Computed values

Crystal	System	Functional	Remark	Result
a-SiBCN containing 8 at.% H (Si28B24N54C8H10 cell)	reaction B-N + NH3 → B-NH2 + H-N of one molecule with one B-N bond, at one 1.46 Å bond picked for a low transition state, with the attacked B bonded to 1 N and 2 C, and the leaving N to 1 B and 2 Si at angles of 98° and 130° to the bond, before the molecule comes	r²SCAN+rVV10	the glass is a bond-switching model	atoms-in-molecules (AIM) charge on the B undergoing attack 1.93 e; Bader effective charge of the departing N atom -2.31 e
amorphous Si28B6P4O75 (BPSG, 3 B : 2 P : 14 Si)	reaction B-O + H2 → B-H + H-O of one molecule with one B-O bond, at one 1.35 Å bond picked for a low transition state, with the attacked B bonded to 3 O, and the leaving O to 1 B and 1 Si at an angle of 134° to the bond, at the transition state	r²SCAN+rVV10	the glass is a bond-switching model; the highest of 2 saddles; the attacked bond doesn't fully break	atoms-in-molecules (AIM) charge on the B undergoing attack 2.36 e; Bader effective charge of the departing O atom -1.62 e; AIM charge on the attacking hydrogen atom from the reactant molecule -0.53 e; atoms-in-molecules (AIM) net charge of the transferred hydrogen 0.52 e